First-principles data

HSE06+D3(BJ) gives a 2D slab of Se4SnZr in Cmc21 (1 ML) a calculated smallest direct gap of 1.551 eV.
GGA-PBEsol gives a Ge2ScY2(100) slab in P4/mbm (slab thickness = 3.6 Å) a calculated band gap of 0.00 eV.
PET-OMat-S+D3(BJ) (machine-learned potential) gives a neutral bromine vacancy in Br6Li2Pd in P-31m (27-atom simulation cell, with respect to the elemental phases) a formation energy of 1.40 eV.
r²SCAN predicts that Hf5ZrC2P2 in Amm2 has a calculated band gap of 0.00 eV.
r²SCAN gives Cd4MgSe5 in I-4 a volume of 28.3 Å³/atom.
LDA gives Ga3La in P63/mmc a density of states within about 0.4 eV of the Fermi level of 0.331 states/eV per atom.
rev-vdW-DF2 gives a 2D slab of 2H-niobium ditelluride (1 ML) a work function of 5.18 eV.
MS2 gives a 2D slab of ZrS2 (zirconium disulfide) in R-3m (5-layer-thick film) an electron effective mass of 0.52 m_e.